Computed values

Compound	Space group	Case	Theory	Result
Cs2CrClBr5	I4mm	+2.4% biaxial strain in the (001) plane, other dimensions held	AM05	net magnetization 0.3 μB per atom
Cd3Sn2S3Se2	R3m	-	TPSS	calculated minimum direct band gap 0.927 eV
Ni5Al4Ru	P3m1	-	PET-OMat-S (machine-learned potential)	elastic tensor component C44 16.70 GPa; ν (Hill average) 0.381; isotropic aggregate V_P 5.212 km s⁻¹; transverse wave speed c_T in a polycrystalline solid 2.284 km s⁻¹; θ_D from elastic constants 326.5 K
Mn16SnGe	C2/m	+2.4% uniaxial strain along [010]	HSE06	mean atomic volume 11 Å³ per atom
SnMgS2	P4/nmm	-	PBEsol	E_form -0.9 eV per atom
Ag4Au5Pd	P2/m	-	HSEsol	calculated energy gap 0.0 eV
RuCrP	Pnma	(001) biaxial strain, ε = +1.6%	r2SCAN	maximum first-shell Cr–neighbour separation r_max 3.314 Å; lattice strain Δd/d_0 of the (001) planes -0.956 %
Fe2Sb3	R-3c	-	r2SCAN	net magnetization 0.9 μB per atom
SrMoO3	Imma	+2.25% shear strain between [100] and [001]	r2SCAN	energy relative to the unstrained structure 2.036 meV/atom; shear stress 2.354 GPa
ordered Mo0.5W0.5Al3	C2/m	-	revTPSS	density of states within about 0.2 eV of the Fermi energy 0.439 states/eV per atom; maximum local spin moment 0.427 μ_B
ZrNAt	Pmmn	-	r²SCAN+D3(BJ)	effective mass of electrons 0.42 m_0
In5N3As2	R3m	-	MACE-MPA-0 (machine-learned potential)	frequency of the lowest Γ-point optical mode (negative values denote imaginary frequencies) 28.81 cm-1
Ni3C	P6_322	(10-10) biaxial strain, ε = +1.5%	PET-MAD-S 1.6 (machine-learned potential)	mean atomic volume 10 Å³ per atom
In3AlCd2O8	R-3m	-	LDA	calculated minimum direct band gap 1.111 eV
CaAt2	P-3m1	(0001) biaxial strain, ε = +2%	r²SCAN+D3(BJ)	directional harmonic mean hole mass ⟨1/m_h*⟩⁻¹ 0.547 m_0; energy relative to the unstrained structure 3.316 meV/atom; avg. in-plane stress (+ = tension) 0.610 GPa
C7H8N4S	P21	-	HSE06+D3	calculated energy gap 3.7 eV
YLaO2Te	I4mm	(001) biaxial strain, ε = -1.6%	r²SCANh	calculated minimum direct band gap 3.232 eV
Ag3CuTi4Zr4	Cm	(010) biaxial strain, ε = +1.5%	LDA	calculated energy gap 0.0 eV
Ti5Co4Al	P4/mmm	-3% biaxial strain in the (110) plane, other dimensions held	PBEsol	calculated energy gap 0.0 eV
Sn4P5N3	R3	-	OFR2	mean atomic volume 17 Å³ per atom
Al4CaBaSe4Te4	C222	+0.75% strain applied along the [010] axis	GLLB-SC	calculated minimum direct band gap 4.199 eV
GaCd2LiTe4	I-4	-	LDA	directional harmonic mean hole mass ⟨1/m_h*⟩⁻¹ 0.249 m_0; Hill shear modulus 13.93 GPa; E_VRH 37.37 GPa; elastic tensor component C11 52.22 GPa; elastic tensor component C12 34.30 GPa
Hg2SnPbSe4	R3m	-	PBEsol	E_form -0.3 eV per atom
Bi2TiSb	Cmc2_1	using the HfBi2Sb cell parameters	BEEF-vdW	density of states within about 0.2 eV of the Fermi energy 0.624 states/eV per atom